alpha-quartz silica (P3₂21), interstitial H paired with Zr substituting for Si, net spin moment: 0 μB for charge +1, 1 μB for charge 0 by HISS (remark: one charge is never the lowest (negative U); this method missed its lab check) -> E(0/+1) - E_VBM 6.30 eV, donor ionization energy (0/+1) 2.68 eV